Within HSE06 with spin–orbit coupling, the GaP0.375Sb0.625/AlP heterojunction, (001) orientation, at the in-plane lattice constant of GaAs is found to have an electron barrier from the first layer into the second of -0.607 eV and a computed second layer's gap of 1.89 eV. Within HSE06 with spin–orbit coupling, the Si0.25Ge0.625Sn0.125/Si0.71875Ge0.28125 heterojunction, (001) orientation, at the in-plane lattice constant of Si0.75Ge0.25 is found to have an electron barrier from the first layer into the second of -0.125 eV, a hole barrier from the first layer into the second of 0.754 eV, a computed first layer's gap of 0.387 eV and a computed second layer's gap of 1.02 eV. Within HSE06 with spin–orbit coupling, the InAs0.3125P0.6875/InAs heterojunction, (001) orientation, at the in-plane lattice constant of InP is found to have an electron barrier from the first layer into the second of -0.326 eV, a hole barrier from the first layer into the second of -0.375 eV, a computed first layer's gap of 1.02 eV and a computed second layer's gap of 0.319 eV. the CdTe/Zn0.3125Cd0.6875Se0.125Te0.875 heterojunction, (001) orientation, at the in-plane lattice constant of CdTe was studied in HSE06 with spin–orbit coupling, where its electron barrier from the first layer into the second equals -0.0655 eV, its hole barrier from the first layer into the second equals -0.0522 eV, its computed first layer's gap equals 1.27 eV and its computed second layer's gap equals 1.15 eV. Within HSE06 with spin–orbit coupling, In0.25Ga0.75As0.75Sb0.25/Al0.75Ga0.25As0.3125Sb0.6875 on InP(001) is found to have an electron barrier from the first layer into the second of 0.742 eV, a hole barrier from the first layer into the second of 0.0158 eV, a computed first layer's gap of 0.534 eV and a computed second layer's gap of 1.29 eV. Within HSE06 with spin–orbit coupling, the In0.3125Ga0.6875As0.125Sb0.875/In0.25Al0.75As0.625Sb0.375 heterojunction, (001) orientation, at the in-plane lattice constant of GaSb is found to have an electron barrier from the first layer into the second of 0.387 eV, a hole barrier from the first layer into the second of 0.507 eV, a computed first layer's gap of 0.333 eV and a computed second layer's gap of 1.23 eV. the In0.5625Ga0.4375As/Al0.625Ga0.375As0.4375Sb0.5625 heterojunction, (001) orientation, at the in-plane lattice constant of InP was studied in HSE06 with spin–orbit coupling, where its electron barrier from the first layer into the second equals 1.08 eV, its hole barrier from the first layer into the second equals -0.197 eV, its computed first layer's gap equals 0.601 eV and its computed second layer's gap equals 1.49 eV. Within HSE06 with spin–orbit coupling, the Zn0.6875Cd0.3125Se/Cd0.8125Mg0.1875S heterojunction, (001) orientation, at the in-plane lattice constant of CdS0.8125Se0.1875 is found to have an electron barrier from the first layer into the second of -0.132 eV, a hole barrier from the first layer into the second of 0.744 eV, a computed first layer's gap of 1.80 eV and a computed second layer's gap of 2.41 eV. Within a dielectric-dependent hybrid with spin–orbit coupling, the β-Ga2O3/β-Al0.25In0.25Ga1.5O3 heterojunction, (001) orientation, at the in-plane lattice constant of β-Ga2O3 is found to have an electron barrier from the first layer into the second of 0.00262 eV, a computed first layer's gap of 5.04 eV and a computed second layer's gap of 5.04 eV. Within HSE06 with spin–orbit coupling, the In0.8125Ga0.1875As/In0.625Al0.375As0.75Sb0.25 heterojunction, (001) orientation, at the in-plane lattice constant of In0.875Al0.125As is found to have an electron barrier from the first layer into the second of 0.517 eV, a hole barrier from the first layer into the second of -0.0910 eV, a computed first layer's gap of 0.351 eV and a computed second layer's gap of 0.777 eV. the In0.6875Ga0.3125As/Al0.5Ga0.5As0.6875Sb0.3125 heterojunction, (001) orientation, at the in-plane lattice constant of In0.25Ga0.75As was studied in HSE06 with spin–orbit coupling, where its electron barrier from the first layer into the second equals 0.989 eV, its hole barrier from the first layer into the second equals 0.0118 eV, its computed first layer's gap equals 0.505 eV and its computed second layer's gap equals 1.50 eV. the Ge0.9375Sn0.0625/Si0.4375Ge0.5625 heterojunction, (001) orientation, at the in-plane lattice constant of Si0.4375Ge0.5625 was studied in HSE06 with spin–orbit coupling, where its electron barrier from the first layer into the second equals -0.120 eV, its hole barrier from the first layer into the second equals 0.588 eV, its computed first layer's gap equals 0.490 eV and its computed second layer's gap equals 0.958 eV. the K0.5Ag0.5NbO3/NaSbO3 heterojunction, (001) orientation, at the in-plane lattice constant of NdGaO3 was studied in a dielectric-dependent hybrid with spin–orbit coupling (remark: this method failed a lab check: barrier for electrons), where its electron barrier from the first layer into the second equals -0.321 eV. Within a dielectric-dependent hybrid with spin–orbit coupling, Ca0.5Pb0.5HfO3/NaSbO3 on TbScO3(001) (remark: this method failed a lab check: barrier for electrons) is found to have an electron barrier from the first layer into the second of -3.03 eV. Within HSE06 with spin–orbit coupling, the In0.5625Al0.0625Ga0.375As/In0.5625Al0.3125Ga0.125As heterojunction, (001) orientation, at the in-plane lattice constant of InP is found to have an electron barrier from the first layer into the second of 0.248 eV, a hole barrier from the first layer into the second of 0.130 eV, a computed first layer's gap of 0.691 eV and a computed second layer's gap of 1.07 eV. the Ge/Si0.125Ge0.875 heterojunction, (001) orientation, at the in-plane lattice constant of Si0.25Ge0.75 was studied in HSE06 with spin–orbit coupling, where its electron barrier from the first layer into the second equals 0.0247 eV, its hole barrier from the first layer into the second equals 0.128 eV, its computed first layer's gap equals 0.704 eV and its computed second layer's gap equals 0.856 eV. Si/Si0.9375Sn0.0625 on Si(001) was studied in HSE06 with spin–orbit coupling, where its electron barrier from the first layer into the second equals -0.0196 eV, its hole barrier from the first layer into the second equals -0.257 eV, its computed first layer's gap equals 1.12 eV and its computed second layer's gap equals 0.846 eV. Within HSE06 with spin–orbit coupling, Si0.21875Ge0.78125/Si on Si0.5Ge0.5(001) is found to have an electron barrier from the first layer into the second of -0.599 eV, a hole barrier from the first layer into the second of 0.560 eV, a computed first layer's gap of 0.832 eV and a computed second layer's gap of 0.793 eV. Within HSE06 with spin–orbit coupling, the Zn0.4375Cd0.5625Se/ZnS0.3125Te0.6875 heterojunction, (001) orientation, at the in-plane lattice constant of Zn0.4375Cd0.5625Se is found to have an electron barrier from the first layer into the second of 0.745 eV, a hole barrier from the first layer into the second of -0.698 eV, a computed first layer's gap of 1.69 eV and a computed second layer's gap of 1.74 eV. the Al0.8125Ga0.1875N/GaN heterojunction, (0001) orientation, at the in-plane lattice constant of Al0.5Ga0.5N was studied in HSE06 with spin–orbit coupling, where its electron barrier from the first layer into the second equals -1.04 eV, its computed first layer's gap equals 4.93 eV and its computed second layer's gap equals 3.29 eV. Within HSE06 with spin–orbit coupling, In0.4375Ga0.5625As/In0.1875Al0.8125As0.875Sb0.125 on In0.8125Al0.1875As(001) is found to have an electron barrier from the first layer into the second of 0.857 eV, a hole barrier from the first layer into the second of 0.246 eV, a computed first layer's gap of 0.365 eV and a computed second layer's gap of 1.47 eV. the In0.25Ga0.75As0.3125P0.6875/In0.25Al0.75P heterojunction, (001) orientation, at the in-plane lattice constant of GaAs was studied in HSE06 with spin–orbit coupling, where its electron barrier from the first layer into the second equals -0.203 eV, its hole barrier from the first layer into the second equals 0.544 eV, its computed first layer's gap equals 1.71 eV and its computed second layer's gap equals 2.05 eV. Ge/Ge0.96875Sn0.03125 on Si0.1875Ge0.8125(001) was studied in HSE06 with spin–orbit coupling, where its electron barrier from the first layer into the second equals -0.0422 eV, its hole barrier from the first layer into the second equals -0.0696 eV, its computed first layer's gap equals 0.710 eV and its computed second layer's gap equals 0.598 eV. the Zn0.5625Cd0.4375Se/Zn0.25Mg0.75Se0.75Te0.25 heterojunction, (001) orientation, at the in-plane lattice constant of Zn0.625Cd0.375Se was studied in HSE06 with spin–orbit coupling, where its electron barrier from the first layer into the second equals 0.751 eV, its hole barrier from the first layer into the second equals 0.0182 eV, its computed first layer's gap equals 1.80 eV and its computed second layer's gap equals 2.57 eV.